Computed values

Crystal; Symmetry; Case; Method; Remark; Result
In3GaAl2Sb6; Cm; uniaxial strain ε = -1.2% along [100]; DFT-PBEsol; -; "energy relative to the unstrained cell 1.087 meV/atom; uniaxial stress, positive in tension -0.899 GPa"
Ruddlesden-Popper Sr2MnO4; -; biaxial ε_∥ = -0.8%, (001) plane; CHGNet 0.3.0 (machine-learned potential); -; "energy relative to the unstrained cell 0.744 meV/atom; mean in-plane stress, positive in tension -1.122 GPa"
bixbyite indium sesquioxide; -; biaxially strained by -3% in the (001) plane, cell otherwise fixed; DFT-r2SCAN; -; "energy relative to the unstrained cell 30.74 meV/atom; mean in-plane stress, positive in tension -12.87 GPa"
RbCuTiN2; P-4m2; biaxial ε_∥ = +0.8%, (110) plane; PET-OMat-S+D3(BJ) (machine-learned potential); -; "energy relative to the unstrained cell 1.261 meV/atom; mean in-plane stress, positive in tension 1.483 GPa"
Ta2O5 (tantalum(V) oxide); Pbam; biaxially strained by +2.4% in the (010) plane, cell otherwise fixed; MACE-MPA-0 (machine-learned potential); doubtful: it relaxed to a cell whose proportions differ from the given one's by over 8%; "energy relative to the unstrained cell 5.245 meV/atom; mean in-plane stress, positive in tension 1.863 GPa"
ordered Al0.25Ga0.75P; P-43m; biaxial ε_∥ = -1.2%, (001) plane; GFN1-xTB (tight binding); -; "energy relative to the unstrained cell 2.158 meV/atom; mean in-plane stress, positive in tension -1.324 GPa"
AuTeI; P2_1/c; biaxial ε_∥ = -3%, (010) plane; revPBE+D3(BJ); doubtful: it includes the strain energy of another functional's geometry; energy relative to the unstrained cell 0.026 meV/atom
Ag2ZnSnTe4; I-42m; -3% uniaxial strain along [001]; DFT-PBEsol; -; "energy relative to the unstrained cell 2.392 meV/atom; uniaxial stress, positive in tension -0.763 GPa"
GeF2 (germanium(II) fluoride); Pnma; biaxial ε_∥ = +1.5%, (010) plane; DFT (LDA); -; "energy relative to the unstrained cell 0.872 meV/atom; mean in-plane stress, positive in tension 0.603 GPa"
Ag2H2OSe; Pm; +1.5% shear, axes [010] and [100]; DFT-PBEsol; -; "energy relative to the unstrained cell 0.037 meV/atom; shear stress 0.068 GPa"
Li4Mg2PbSn; R-3m; uniaxial strain ε = -1.5% along [0001]; MACE-MPA-0 (machine-learned potential); -; "energy relative to the unstrained cell 1.008 meV/atom; uniaxial stress, positive in tension -1.160 GPa"
MgZn2O3; R3; biaxial ε_∥ = +0.8%, (0001) plane; rigid-ion Morse (force field); -; "energy relative to the unstrained cell 0.702 meV/atom; mean in-plane stress, positive in tension 1.188 GPa"
CdCo2O3; C2/m; biaxial ε_∥ = +2%, (001) plane; PET-OMat-S (machine-learned potential); doubtful; "energy relative to the unstrained cell 6.308 meV/atom; mean in-plane stress, positive in tension 4.533 GPa"
HfZr2TiO8; C222; +3% biaxial strain in the (001) plane, other dimensions held; DFT-PBEsol; -; "energy relative to the unstrained cell 26.81 meV/atom; mean in-plane stress, positive in tension 10.52 GPa"
ordered InSb0.5As0.5; P-4m2; biaxial ε_∥ = +2%, (001) plane; DFT-PBEsol; -; "energy relative to the unstrained cell 3.975 meV/atom; mean in-plane stress, positive in tension 1.166 GPa"
TaNb3VN5; Cm; biaxial ε_∥ = -1.2%, (001) plane; PET-OMat-S (machine-learned potential); -; "energy relative to the unstrained cell 6.788 meV/atom; mean in-plane stress, positive in tension -8.524 GPa"
LaBiAl2O6; P4_2/mcm; uniaxial strain ε = +1% along [100]; DFT-PBEsol; -; "energy relative to the unstrained cell 0.912 meV/atom; uniaxial stress, positive in tension 2.972 GPa"
La4Ni3O10; I4/mmm; +1.6% biaxial strain in the (001) plane; PET-OMat-S (machine-learned potential); -; "energy relative to the unstrained cell 5.639 meV/atom; mean in-plane stress, positive in tension 4.406 GPa"
ordered TiGe0.5Si1.5; P2/c; biaxial ε_∥ = +3%, (001) plane; PET-OMAD-S (machine-learned potential); -; "energy relative to the unstrained cell 20.30 meV/atom; mean in-plane stress, positive in tension 7.185 GPa"
ZnTiWO6; Cm; +1% uniaxial strain along [100]; DFT (LDA); -; "energy relative to the unstrained cell 0.554 meV/atom; uniaxial stress, positive in tension 1.572 GPa"
WS2 (tungsten disulphide); -; free-standing 2D crystal, biaxial strain ε_∥ = -2%; DFT-PBE; -; "energy relative to the unstrained cell 13.42 meV/atom; mean in-plane stress, positive in tension -3.816 N/m"
HfZrO4; P-4m2; +1.6% uniaxial strain along [110], other dimensions held; DFT (LDA); -; "energy relative to the unstrained cell 4.059 meV/atom; uniaxial stress, positive in tension 8.061 GPa"
V2Se3Te; -; sheet, +2.4% biaxial strain in its plane; MACE-MPA-0 (machine-learned potential); -; "energy relative to the unstrained cell 10.01 meV/atom; mean in-plane stress, positive in tension 1.977 N/m"
Cd3HgZn2S6; Cm; uniaxial strain ε = -1.2% along [100]; Stillinger-Weber (force field); -; "energy relative to the unstrained cell 0.843 meV/atom; uniaxial stress, positive in tension -0.968 GPa"